Computed values

Calculations on a Ti atom (bonded to 1 O at 2.07 Å and 5 N at 2.08 to 2.14 Å; bonded to the added O; in the electrode's outer plane) at interstitial O (2.1 Å into the monoclinic HfO2(010) from the electrode's outer plane) in a stack of monoclinic HfO2(010) sandwiched between TiN(001) electrodes with r²SCAN ΔSCF (remark: atoms' shifts narrowly missed their lab check; one small model of the interface; the stack has a lower, rebuilt form; includes a wider rearrangement of the stack; atoms move off their sites) yield a Ti 2p core-level shift relative to the same atom in the defect-free structure of 0.22 eV.
Calculations on an O atom (bonded to 2 Ga and 1 Zn at 1.81 to 1.94 Å) in a-InGaZnO4 (defect-free, quenched sample 7) with LAK on r²SCAN geometries (remark: such values missed their lab check; a learned potential made the glass) yield a nuclear quadrupole coupling constant C_Q of ¹⁷O of 4.33 MHz.
With HSE06 on r²SCAN+rVV10 geometries, we obtain for NaCl-type AlN with beryllium substituting for 6.25% of the cations and charge-balancing vacancies at 2.08% of the nitrogen positions (stress-free, one quasi-random Al45Be3N47 cell) (remark: the same calculation in r2SCAN+rVV10 missed its lab check) an E − Ewz of 272.6 meV per formula unit.
Calculations on the reaction SiBr3Cl* → SiBr2Cl* + Br* on Si-terminated TaSi2(10-12) with RPBE//rev-vdW-DF2 yield an apparent activation energy relative to the gas-phase reactant of 0.85 eV.
Calculations on interstitial nitrogen at an asymmetric 70° grain boundary in hexagonal close-packed ruthenium, boundary planes (10 -6 -4 1)/(8 -6 -2 -9) (site ranked 3 of 130 from the most stable by a learned potential, 0.99 solute atoms per nm²) with r²SCAN + Landauer transport (remark: this method missed its lab check on pure metals' clean boundaries) yield an excess specific resistance relative to the clean boundary of 0.031 fΩ m², an ASR (area-specific resistance) of 0.790 fΩ m², an average reflection probability R for electrons incident from the (10 -6 -4 1) grain of 52.6 %, an average reflection probability R for electrons incident from the (8 -6 -2 -9) grain of 58.3 % and an area-normalized Landauer conductance of 0.7022 ×10¹⁵ S/m².
Calculations on atomic aluminum adsorbed as a layer on Rh(211) (1.07 nm² cell) with r²SCAN+rVV10//rev-vdW-DF2 (remark: not checked against measurements; lies above a mixture of thinner and denser layers in rev-vdW-DF2; the slab's lower magnetic state isn't used) yield an E_form per adsorbate (mean, 9.4 nm⁻², μ_Al = bulk Al) of -1.84 eV, an E_form per adsorbate (mean, 12.2 nm⁻², μ_Al = bulk Al) of -1.61 eV and an E_form per adsorbate (mean, 13.1 nm⁻², μ_Al = bulk Al) of -1.51 eV.
Calculations on H_i in a-In-Ga-Zn-O (In:Ga:Zn = 2:2:1) (168-atom sample no. 3) with r²SCAN + transition-state theory (remark: a learned potential made the glass; not checked against measurements) yield a ratio of proton to deuteron diffusion coefficients at 100 °C of 2.1, a ratio of proton to deuteron diffusion coefficients at 200 °C of 1.8, a ratio of proton to deuteron diffusion coefficients at 300 °C of 1.7 and a ratio of proton to deuteron diffusion coefficients at 400 °C of 1.6.
Calculations on a Zn atom (bonded to 4 O; 2.70 Å from the defect) at an O vacancy holding two H (charge +2; as one H on metal and a hydroxyl; the missing O was bonded to 2 Ga and 1 Zn; nearest metals Ga at 1.8 Å, Ga at 1.9 Å, Zn at 2.3 Å, Zn at 2.7 Å and Zn at 3.6 Å) in amorphous Ga-Zn-O with Ga:Zn = 1:2 with LAK on r²SCAN geometries (remark: such values missed their lab check; a learned potential made the glass) yield a C_Q (e²qQ/h) of ⁶⁷Zn of 22.8 MHz.
Calculations on the second transition state in the aqueous cleavage of the Si-Si bond of Si(SiH3)(PH2)(OH)-SiH3 (a cluster model of silicon with phosphorus) by water (3 further explicit waters, in pure water, associative path; at this point: Si-Si breaks and 2 H transfers) with ωB97M-V/SMD//B3LYP-D4 yield a Wiberg bond index of the Si–Si bond to the leaving group of 0.17, an intrinsic atomic orbital partial charge on the central silicon atom of 1.13 e and an IAO atomic charge on the departing Si atom of -0.26 e.
Calculations on an interstitial H atom (H_{i}) in B4 ZnO (charge +1, no free-carrier scattering, 1e20 defects/cm³) with r²SCAN + T-matrix and Boltzmann transport (remark: this method missed its lab check on dopants that give free carriers; the defect's scattering is probably a little low; rough, as an atom is too loosely held to be harmonic) yield a κL (⊥ c, 300 K) of 27.3 W m⁻¹ K⁻¹ and a κph(300 K) along c of 30.2 W m⁻¹ K⁻¹.
Calculations on the intermediate in the aqueous cleavage of the Zr-N bond of Zr(OH)3-NHZr(OH)3 (a cluster model of the oxidised surface of a nitride of Zr) by F⁻ (3 further explicit waters, etchant at 1 mol/L, a path on which the metal first binds the new group; at this point: with the bond whole and a new group other than water on the metal) with ωB97M-V/SMD//B3LYP-D4 yield a WBI of the Zr–N bond to the leaving group of 0.46, an intrinsic atomic orbital partial charge on the central zirconium atom of 1.74 e, an IAO atomic charge on the departing N atom of -1.00 e and a Wiberg bond index of the newly formed Zr–F bond of 0.59.
With transition-state theory on r²SCAN+rVV10, we obtain for the etch step *WO2F + *F → WO2F2(g) (the W is an adatom, and takes F from the terrace) on F-covered W(110) (3.5 F atoms per nm² on the terrace) (1.13 nm² cell) (remark: not checked against measurements; other bonds change too; the products lie above the transition state; the saddle may be that of another motion) a lg(k/s⁻¹) for passage over the barrier at 25 °C of 7.5, a lg(k/s⁻¹) for passage over the barrier at 250 °C of 9.7 and a lg(k/s⁻¹) for passage over the barrier at 600 °C of 10.9.
Calculations on Hf0.5Zr0.5O2:Ti (Pca2₁, Ti on 12.5% of cation sites) ((111) film at 0% biaxial strain, one quasi-random Hf14Zr14Ti4O64 cell, single domain, axis 1 the long one and 3 along the polarization as counted from fluorite) with DFT-PBEsol (remark: not checked against measurements) yield a piezoelectric tensor component e33 of -2.08 C/m2, a piezoelectric tensor component e31 of -3.24 C/m2, a piezoelectric tensor component e32 of -2.40 C/m2, a piezoelectric tensor component e15 of -0.54 C/m2 and a piezoelectric tensor component e24 of 0.75 C/m2.
With r²SCAN+rVV10, we obtain for ZrCl4 on GaN(0001) with the top Ga atoms 75% OH- and 25% H2O-covered (coverage 0.95 per nm², intact) (remark: partly dissociated, with a bond stretched by over 18%; the slab has an unscreened polarization field; the surface is metastable, as it has a lower form; at best metastable, as a reacted form is lower in r2SCAN+rVV10) a shortest bond length between an Zr atom of the adsorbate and an O atom of the surface of 2.22 Å, a d_min(H···Cl) for O-H···Cl hydrogen bonds donated by the surface of 1.89 Å and a largest Δd(Zr-Cl) on adsorption of 0.446 Å.
With r²SCAN+rVV10, we obtain for the etch step (*O)3SiH + H2O(g) → (*O)3Si(OH) + H2(g) (H2O replacing H) on (101)-oriented α-cristobalite SiO2 with 4.9 single surface silanol groups per square nanometer (1.63 nm² cell) (remark: this method missed its lab check on barriers) an intrinsic activation barrier (referenced to the adsorbed reactants) of 1.83 eV, a transition state energy ETS referenced to the free reactants of 1.10 eV and a transition-state energy relative to the adsorbed products of 2.34 eV.
Calculations on the Σ41 (443)[1-10] symmetric tilt grain boundary in fcc Ir with DFT-PBEsol (remark: the same calculation in r2SCAN missed its lab check; a lower structure may exist) yield an interfacial energy of the grain boundary of 1.587 J m⁻².
Calculations on the band of the antisymmetric C-H stretch of CH2 bonded to C and S (mixed with the antisymmetric C-H stretch of CH3 bonded to C; one mode per cell) at the reacting site after the step OH* + EtSH → SEt* + H2O on hydroxylated m-HfO2(-111) with 2.3 terminal and 2.3 bridging OH groups per nm² (1.3 nm² cell) with r²SCAN+rVV10 (remark: the product may have lower forms) yield an average length of the bonds undergoing the stretching vibration of 1.092 Å, a longitudinal interatomic force constant (Cartesian IFC) of the bond of 30.4 eV/Å² and a participation of the named motion in the band of 71 %.
Calculations on interstitially incorporated Cu in amorphous Si3N4 (charge -1, mean over cells' lowest sites) with DFT-r2SCAN (remark: this method missed its lab check; a learned potential made the glass; the guest binds to a flaw of the glass in some cells) yield a dNN of Cu of 2.02 Å.
Calculations on Hf0.5Zr0.5O2:Zn (3.12 cat%) in the monoclinic P21/c phase with compensating V_O on 1.56% of sites (clamped to the polar phase's (001) plane at -2% biaxial strain, in its own lowest orientation, one quasi-random Zr16Hf15ZnO63 cell) with r²SCAN+rVV10 yield a ⟨Z*⟩ of Zn of 2.44 e, a ⟨Z*⟩ of Hf of 5.17 e, a ⟨Z*⟩ of Zr of 5.24 e and a ⟨Z*⟩ of O of -2.60 e.
With B2GP-PLYP-D3(BJ)//ωB97X-D3(BJ), we obtain for the gas-phase ion-pair formation e⁻ + GeMe(OMe)2 → Ge(OMe)2⁺ (rearranged) + CH3⁻ + e⁻ (remark: not checked against measurements) an Eth (thermochemical, 0 K) of 9.88 eV.
With rev-vdW-DF2//r²SCAN+rVV10, we obtain for the reaction SiMe3(NMe2) → SiMe3* + NMe2* (dissociative adsorption) on RuO2(110) clean surface (1.18 nm² cell) (remark: not checked against measurements; its electronic state is in doubt; r2SCAN+rVV10's magnetism here may be an artefact) an energy of adsorption before reaction, with negative values for bound states of -1.63 eV and a reaction energy from separated reactants to product of -2.96 eV.
With r²SCAN+rVV10, we obtain for Sc-alloyed layered hexagonal AlN (buckling fixed at zero) with an overall Sc cation fraction of 25% and doped and undoped layers alternating along the c axis (stress-free, Al36Sc12N48 cell) a Bader charge of Al (average) of 2.51 e, a Bader charge of Sc (average) of 1.88 e and a Bader charge of N (average) of -2.35 e.
Calculations on Al on the Si site (Al_{Si}) in 4H-SiC (in its lowest form at each charge) with DFT-HSE06 (remark: not checked against measurements) yield a (0/-1) charge transition level above the VBM at -1.5% hydrostatic volume change of 0.234 eV, a (0/-1) charge transition level above the VBM at +1.5% hydrostatic volume change of 0.228 eV, a (0/-1) charge transition level above the VBM at -2% biaxial strain in the (001) plane of 0.242 eV, a (0/-1) charge transition level above the VBM at -1% strain under uniaxial stress along [100], most favorable defect orientation of 0.233 eV and a (0/-1) charge transition level above the VBM at +1% strain under uniaxial stress along [100], most favorable defect orientation of 0.227 eV.
With HSE06 ΔSCF, we obtain for an O atom (bonded to 2 Si at 1.63 to 1.64 Å with an angle of 144°; 3.4 Å from the defect's centre; 0.5 Å into the amorphous SiO2 from the interface) at a Si dangling bond (backed by three Si, a centre of the Pb family) (charge +1; 1.3 Å into the Si from the interface) in a stack of model of the nitrided Si(110)–SiO2 interface (remark: atoms' shifts narrowly missed their lab check; one small model of the interface) an O 1s core-level shift with respect to the mean binding energy in the interior of a-SiO2 without the defect of -0.18 eV.